Compound  Symmetry  System  Method  Remark  Result
CdAlAsSe  R3m  -  HSE06+D3  -  heat of formation -0.60 eV/atom
Nb10Ge7  P-31m  -  DFT-r2SCAN  -  net spin moment 0.00 μB per atom
TaFePt2  I4/mmm  (112) surface, slab: large  DFT-r2SCAN  -  r2SCAN Ead(CO) -1.51 eV
calcite-type zinc carbonate  -  -  DFT-r2SCAN  -  energy barrier for small-polaron hopping of holes 0.12 eV
Ca2CrO4  Pbca  -  r²SCAN+U  -  heat of formation -2.83 eV/atom
hafnium molybdate (HfMo2O8)  P-31c  Sb substituting for Mo (Sb_Mo)  r²SCAN+rVV10, against HSE06's band edges  -  donor energy level below the bottom of the conduction band 3.34 eV; acceptor level above the VBM 1.60 eV; depth of the deepest CTL from the closest band edge 1.60 eV
strontium orthogermanate (Sr2GeO4)  Pna21  Bi substituting for Ge (Bi_Ge)  the study of a defect in HSE06 (with r²SCAN's lattice and size correction)  -  donor level below the CBM (HSE06) 2.98 eV; HSE06 defect acceptor level above the VBM 2.81 eV; HSE06 energy separation between the deepest defect level and the nearest band edge 2.68 eV
PbHg15Cd16O32  C2/m  -  r²SCANh  -  calculated band gap with SOC 1.57 eV; ρ 9.46 g/cc; energy above the convex hull of competing phases 31 meV per atom
LiNiIrF6  P42nm  -  r²SCAN+U  -  heat of formation -2.19 eV/atom
ThFe4Co(11-20) surface  P-6m2  -  DFT-r2SCAN  -  DFT-r2SCAN adsorption energy of atomic oxygen -2.97 eV
Gd3Ni6Al2(110) surface  Im-3m  -  DFT-r2SCAN  -  surface energy per unit area 1.43 J/m²
Li4Cr3Ti3V2O16  P1  -  DFT-r2SCAN  -  bulk elastic modulus 138 GPa
ZnMnO3  R-3  neutral O vacancy (V_O), O-rich  DFT-r2SCAN  -  ΔEf 3.78 eV
MnFeAl  P4/nmm  (001) surface  DFT-r2SCAN  on the Al side of (001), next to Al and Mn  dissociative chemisorption energy of N2 with fragments on neighbouring sites at the r²SCAN level -1.71 eV
Co3CuN  Pm-3m  -  DFT-r2SCAN  -  heat of formation 0.05 eV/atom
GaRuO4  P21/c  -  DFT-r2SCAN  -  bulk elastic modulus 225 GPa